First-principles data

CrNi3S4 [P-43m] | PBEsol+DMFT | computed band gap: 0.00 eV
K3InBr4 [I4/mmm], +3.6% biaxial strain in the (001) plane | HSE06 hybrid DFT | computed band gap: 3.33 eV